compound & symmetry & case & method & average nearest-neighbor distance [Å] & separation of the film's two opposite outermost atomic planes [Å] & minimum atomic pair distance r$_{min}$ [Å] \\
\hline
orthorhombic AuCu$_{2}$Sn & Cmcm, orthorhombic & (001) facet, 4.4 Å thick film & PBEsol & 2.635 & 2.732 & 2.542 \\
monoclinic Sc$_{5}$AlN$_{6}$ & C2/m, monoclinic & (100) facet, 6.6 Å thick film & PBEsol & 2.125 & 4.306 & 2.090 \\